First-principles data

MACE-MPA-0 (machine-learned potential) gives MoCoGe (space group P-62m) a lowest zone-center optical phonon frequency (negative if imaginary) of 52.80 1/cm.
PET-OMat-S (machine-learned potential) predicts that TiTaMoAl9 (space group Fmm2) has a lowest zone-center optical phonon frequency (negative if imaginary) of 98.44 1/cm.
LDA gives Ga4P3Sb (space group Amm2) (on the lattice of Ga4P3As) a lowest zone-center optical phonon frequency (negative if imaginary) of 18.57 1/cm.
LDA predicts that InAlAsSb (space group R3m) has a lowest zone-center optical phonon frequency (negative if imaginary) of 46.06 1/cm.
PET-OMat-S (machine-learned potential) gives InAlPSb (space group P3m1) a lowest zone-center optical phonon frequency (negative if imaginary) of 24.40 1/cm.
PET-OMAD-S (machine-learned potential) gives SnReTe4 (space group P2/m) (remark: doubtful: it relaxed to a cell whose proportions differ from the given one's by over 8%) a lowest zone-center optical phonon frequency (negative if imaginary) of 46.06 1/cm.
PBE predicts that BiAlSe3 (space group R3c) has a lowest zone-center optical phonon frequency (negative if imaginary) of 48.12 1/cm.
PBE gives CSi3 (space group P-4m2) a lowest zone-center optical phonon frequency (negative if imaginary) of 188.2 1/cm.